Computed values

Crystal	Functional	Remark	Thermodynamic energy threshold E$_{thr}$ at 0 K [eV]
gas-phase DEA reaction SbF$_{2}$Br + e⁻ → SbF$_{2}$⁻ + Br	CCSD(T)//ωB97X-D3(BJ)	not checked against measurements	1.61
gas-phase dissociative electron attachment e⁻ + FeCpCl → FeCl + Cp⁻	r²SCAN-D4//ωB97X-D3(BJ)	not checked against measurements; a ground state's spin is unsure	2.11
gas-phase ion-pair formation e⁻ + Ga(MeCp) → Ga⁺ + MeCp⁻ + e⁻	r²SCAN-D4//ωB97X-D3(BJ)	not checked against measurements	8.12
the gas-phase dissociative electron attachment e⁻ + Fe(NO)2 → Fe(NO)⁻ + NO	CCSD(T)//ωB97X-D3(BJ)	not checked against measurements	0.79